Simulation summary

Calculations on Co<sub>4</sub>Fe<sub>3</sub>Ni (P-6m2, #187) with MEAM (force field) (remark: doubtful: the cell and its end members may not have kept one structure) yield a CoNi–CoFe mixing energy (P-6m2 endmembers as reference) of -11.39 meV atom⁻¹.